DFT results

ScZrRhCu in F-43m, (001) biaxial strain, ε = +2.25% by r2SCAN meta-GGA (remark: without LO-TO splitting) => highest-frequency Γ mode without LO–TO splitting 246 cm-1
Pb2ZnSe2Te in P-3m1, fixed Pb2CdSe2Te cell by GGA-PBEsol (remark: without LO-TO splitting) => highest-frequency Γ mode without LO–TO splitting 137 cm-1
ScInSe2 in P63/mmc by GGA-PBEsol (remark: without LO-TO splitting) => highest-frequency Γ mode without LO–TO splitting 290 cm-1
CsAcTeSe in R3m by GGA-PBEsol (remark: without LO-TO splitting) => highest-frequency Γ mode without LO–TO splitting 130 cm-1
AgCu8 in I4/mmm, (001) biaxial strain, ε = +1.6% by PET-OMAD-S (machine-learned potential) (remark: without LO-TO splitting) => highest-frequency Γ mode without LO–TO splitting 251 cm-1
C6H4ClNO2 in P1, P = 3 GPa by HSE06+D3(BJ) (remark: without LO-TO splitting) => highest-frequency Γ mode without LO–TO splitting 3271 cm-1
InGa5Te3Se3 in Cm, uniaxially strained by +1% along [010] by rVV10 (remark: without LO-TO splitting) => highest-frequency Γ mode without LO–TO splitting 267 cm-1
AgYSSe in R3m, on the lattice of NaYSSe by PBEsol+D3(BJ)+SOC (remark: without LO-TO splitting) => highest-frequency Γ mode without LO–TO splitting 240 cm-1
Nb2Ta in C2/m, +1% uniaxial strain along [100] by HSE06 hybrid DFT (remark: without LO-TO splitting) => highest-frequency Γ mode without LO–TO splitting 192 cm-1
Mn2B in I4/mcm, ε_biax = +2% in the (100) plane, all other strains zero by MACE-MPA-0 (machine-learned potential) (remark: without LO-TO splitting) => highest-frequency Γ mode without LO–TO splitting 455 cm-1
K2NiF4-type Sr2MnO4 by SevenNet-l3i5 (machine-learned potential) (remark: not the ground state; without LO-TO splitting) => highest-frequency Γ mode without LO–TO splitting 468 cm-1
TaNb3As4O4 in Cm by r2SCAN meta-GGA (remark: without LO-TO splitting) => highest-frequency Γ mode without LO–TO splitting 775 cm-1
C2ClNO in P-1 by HSE06+D3(BJ) (remark: without LO-TO splitting) => highest-frequency Γ mode without LO–TO splitting 2363 cm-1
PbCd3Se3Te in Pmm2, (010) biaxial strain, ε = +3% by r2SCAN meta-GGA (remark: without LO-TO splitting) => highest-frequency Γ mode without LO–TO splitting 171 cm-1
V4FeMo3 in Fmmm by HSE06 hybrid DFT (remark: without LO-TO splitting) => highest-frequency Γ mode without LO–TO splitting 327 cm-1
Mg4Zn3O7 in I4/mmm by PET-OMAD-S (machine-learned potential) (remark: without LO-TO splitting) => highest-frequency Γ mode without LO–TO splitting 627 cm-1